DFT results

r2SCAN+rVV10 predicts that Sn3Sb4 (space group R-3m) has a mass density of 6.85 g/cm^3, an energy relative to competing phases of 19 meV/atom, an atomization energy per atom of 3.08 eV/atom and a N(E_F) of 0.33 per eV per atom.

r2SCAN+rVV10 predicts that CdSmRaPSe2 (space group Pnma) has a mass density of 6.61 g/cm^3 and an energy relative to competing phases of 38 meV/atom.